Simulation summary

We ran SevenNet-0+D3(BJ) (machine-learned potential) on monoclinic ordered MgZr1.5Ti0.5O5 [Cm, No. 8] and found that its E_f is -3.17 eV atom⁻¹. When tetragonal V3Ag2 [I4/mmm, No. 139] is calculated with PET-OMat-S (machine-learned potential), the E_f is 0.15 eV atom⁻¹. We ran MACE-MPA-0 (machine-learned potential) on tetragonal CsZn4P2As [P4/mmm, No. 123] and found that its E_f is -0.29 eV atom⁻¹. We ran LDA on trigonal YGa4AlP6 [P3m1, No. 156] and found that its E_f is -0.50 eV atom⁻¹. We ran r2SCAN+rVV10 on monoclinic In2PbGeTe2 [Cm, No. 8] and found that its E_f is -0.20 eV atom⁻¹. When TaNbRu2 [P4/mmm] is calculated with PBEsol, the E_f is -0.26 eV atom⁻¹. When Mg2ScIn [P4/mmm] is calculated with r2SCAN, the E_f is -0.31 eV atom⁻¹. We ran r2SCAN+rVV10 on orthorhombic La2Ni4AsPN2 [Amm2, No. 38] (remark: doubtful: it includes the strain energy of another functional's geometry) and found that its E_f is -0.95 eV atom⁻¹. When trigonal InGa2As2Sb [P3m1, No. 156] is calculated with PBEsol, the E_f is -0.14 eV atom⁻¹. When RbLiCaSe2 [I-4m2] is calculated with PET-OMAD-S (machine-learned potential), the E_f is -1.41 eV atom⁻¹. When monoclinic ordered Al0.5In0.5Se2 [C2/m, No. 12] is calculated with PET-OMat-S+D3(BJ) (machine-learned potential), the E_f is -0.49 eV atom⁻¹. When monoclinic Ba2Ga3Si3In2 [C2, No. 5] is calculated with PBEsol, the E_f is -0.29 eV atom⁻¹.